DFT results

## manganese telluride (MnTe$_2$) (space group Cmce)
SOGGA11 results
density of states within about 0.2 eV of the Fermi level: 0.568 states/eV per atom
spin polarisation near the Fermi level: 30.34 %
largest spin moment on one atom: 3.241 μB
lab value: MnTe2 (cubic, Pa-3): ordered moment = 5 μB (for Mn, 4.2 K)

## Ta$_6$SiC$_2$ (space group P$\bar{6}$)
GGA-PBEsol results
density of states within about 0.2 eV of the Fermi level: 0.659 states/eV per atom

## copper beryllium selenide (CuBeSe$_2$) (space group I$\bar{4}$2d), +1% [110] uniaxial strain
WC results
density of states within about 0.2 eV of the Fermi level: 0.676 states/eV per atom

## HfFeIr$_2$ intermetallic (space group P4/mmm)
mTASK results
density of states within about 0.2 eV of the Fermi level: 0.774 states/eV per atom
mean Fermi velocity: 4.159 10⁵ m/s
spin polarisation near the Fermi level: -29.21 %
largest spin moment on one atom: 3.063 μB

## beta-MoGe$_2$, -1.2% (100) biaxial strain
GGA-PBEsol results
density of states within about 0.2 eV of the Fermi level: 0.213 states/eV per atom
mean Fermi velocity: 4.050 10⁵ m/s
energy relative to the unstrained cell: 5.512 meV/atom
mean in-plane stress, positive in tension: -4.837 GPa

## hafnium aluminum germanide (HfAlGe) (space group Cmcm), +0.75% (001) biaxial strain
GGA-PBEsol results
density of states within about 0.2 eV of the Fermi level: 0.425 states/eV per atom
energy relative to the unstrained cell: 0.801 meV/atom
mean in-plane stress, positive in tension: 1.150 GPa

## Ti2AlC MAX phase (space group P63/mmc), -2% uniaxial strain along [1-100]
HSE results
density of states within about 0.2 eV of the Fermi level: 0.241 states/eV per atom
energy relative to the unstrained cell: 5.907 meV/atom
uniaxial stress, positive in tension: -6.835 GPa

## YHfCoGe2 (space group I-4m2)
r²SCAN results
density of states within about 0.2 eV of the Fermi level: 0.555 states/eV per atom
spin polarisation near the Fermi level: 12.99 %
largest spin moment on one atom: 1.367 μB

## SrMgNi$_4$Sn$_2$ intermetallic (space group R$\bar{3}$m)
r²SCAN results
density of states within about 0.2 eV of the Fermi level: 0.587 states/eV per atom

## molybdenum manganese iridium germanide (MoMnIrGe) (space group F$\bar{4}$3m)
r²SCAN results
remark: doubtful
density of states within about 0.2 eV of the Fermi level: 0.314 states/eV per atom
mean Fermi velocity: 3.214 10⁵ m/s
spin polarisation near the Fermi level: 80.20 %
shear modulus (Hill average): 96.93 GPa
Young's modulus (Hill average): 252.6 GPa
elastic constant C11: 317.4 GPa

## MnPtFe$_6$ intermetallic (space group P$\bar{6}$m2)
GGA-PBEsol results
remark: doubtful
density of states within about 0.2 eV of the Fermi level: 1.065 states/eV per atom
spin polarisation near the Fermi level: 19.07 %
shear modulus (Hill average): 155.8 GPa
Young's modulus (Hill average): 381.3 GPa
elastic constant C11: 446.2 GPa
elastic constant C12: 153.6 GPa

## bismuth ruthenium iron oxide (Bi$_2$RuFeO$_6$) (space group P4/mmm)
LDA results
density of states within about 0.2 eV of the Fermi level: 0.499 states/eV per atom
spin polarisation near the Fermi level: -39.68 %
largest spin moment on one atom: 3.306 μB

## CrOs3 (space group Pmmn)
vdW-DF-cx results
density of states within about 0.2 eV of the Fermi level: 0.794 states/eV per atom

## In$_3$BN$_4$ (space group P$\bar{6}$m2)
LAK results
density of states within about 0.2 eV of the Fermi level: 0.183 states/eV per atom

## lanthanum tantalum germanide (LaTa$_2$Ge$_2$) (space group I4/mmm), -0.75% (100) biaxial strain
TASK results
density of states within about 0.2 eV of the Fermi level: 0.260 states/eV per atom

## Cu$_6$Sn intermetallic (space group R$\bar{3}$m), (10$\bar{1}$0) plane strained biaxially by +2.25%, remaining dimensions unchanged
GGA-PBEsol results
density of states within about 0.2 eV of the Fermi level: 0.306 states/eV per atom
energy relative to the unstrained cell: 11.81 meV/atom
mean in-plane stress, positive in tension: 6.095 GPa